First-principles data

Crystal  Space group  Theory  Remark  Result  experiment
Sc<sub>3</sub>In  Pmmn  DFT (r2SCAN)  -  magnetic polarization J 0.24 T; DOS spin polarization at E<sub>F</sub> 18 %  Sc3In (hexagonal, P63/mmc): saturation moment per atom = 0.045 μB
SrZnAsBr  R-3m  r2SCAN+rVV10  -  principal component of the electric field gradient at the strontium site -0.33 ×10²¹ V/m²; asymmetry parameter η of the Sr EFG tensor 0.00; modulus of the strontium nuclear quadrupole coupling e²Qq/h 2.42 MHz; frequency of the uppermost Sr NQR line 0.403 MHz; principal component of the electric field gradient at the zinc site -0.133 ×10²¹ V/m²; asymmetry parameter η of the Zn EFG tensor 0.00  -
Rb3YbV2O8  P-3m1  hybrid DFT (HSE06)  -  calculated smallest valence-to-conduction band separation at the same k-point 4.76 eV  -
RbLuO2  R-3m  DFT (r2SCAN)  -  modulus of the lutetium nuclear quadrupole coupling e²Qq/h 1615 MHz; frequency of the uppermost Lu NQR line 346 MHz; principal component of the electric field gradient at the oxygen site -0.24 ×10²¹ V/m²; asymmetry parameter η of the O EFG tensor 0.00; modulus of the oxygen nuclear quadrupole coupling e²Qq/h 0.147 MHz; frequency of the uppermost O NQR line 0.044 MHz  -
MgPdAuZn  Pmmm  DFT (r2SCAN)  -  modulus of the palladium nuclear quadrupole coupling e²Qq/h 42.6 MHz; frequency of the uppermost Pd NQR line 11.3 MHz; principal component of the electric field gradient at the zinc site 0.68 ×10²¹ V/m²; asymmetry parameter η of the Zn EFG tensor 0.85; modulus of the zinc nuclear quadrupole coupling e²Qq/h 1.99 MHz; frequency of the uppermost Zn NQR line 0.540 MHz  -
La<sub>2</sub>Cu<sub>3</sub>Zn<sub>2</sub>  C2/m  DFT (r2SCAN)  -  intensity reflection coefficient at 450 nm 54 %; intensity reflection coefficient at 550 nm 60 %; intensity reflection coefficient at 633 nm 63 %; intensity reflection coefficient at 650 nm 63 %  -
Ba<sub>2</sub>AcNpS<sub>6</sub>  P2<sub>1</sub>/c  r2SCAN+rVV10  -  minimum Np–S interatomic distance 2.60 Å; minimum Ac–S interatomic distance 2.91 Å; minimum Ba–S interatomic distance 3.13 Å  -
BaFeAl<sub>3</sub>  Pm-3m  DFT (r2SCAN)  metallic, and in good metals electrons carry most of the heat  bulk/shear modulus ratio 1.04; longitudinal acoustic velocity 5.48 km/s; transverse sound velocity 3.56 km/s; v<sub>m</sub> 3.90 km/s; T<sub>D</sub> 420 K; κ<sub>min</sub> 0.92 W/(m·K)  -
Ta<sub>3</sub>Fe<sub>8</sub>In  P3m1  DFT (r2SCAN)  -  Drude plasma frequency 2.07 eV; v<sub>F</sub>,rms 1.89 ×10⁵ m/s; electrical resistivity times electron MFP 23.4 ×10⁻¹⁶ Ω m²; minimum plasma energy ħω_p 2.01 eV; maximum plasma frequency 2.10 eV; resistivity × MFP along the best axis 23.3 ×10⁻¹⁶ Ω m²  -
FeRu<sub>3</sub>Al<sub>4</sub>  I4/mmm  DFT (r2SCAN)  metallic, and in good metals electrons carry most of the heat  bulk/shear modulus ratio 1.82; longitudinal acoustic velocity 6.77 km/s; transverse sound velocity 3.81 km/s; v<sub>m</sub> 4.24 km/s; T<sub>D</sub> 534 K; κ<sub>min</sub> 1.4 W/(m·K)  -
Hf3Ru  Immm  DFT (r2SCAN)  -  Hf 5d contribution to N(E<sub>F</sub>) in states per eV per Hf atom 0.87; Ru 4d contribution to N(E<sub>F</sub>) in states per eV per Ru atom 0.27  -
ZnAl<sub>2</sub>SeS<sub>3</sub>  P1  hybrid DFT (HSE06)  -  calculated band gap 3.88 eV  -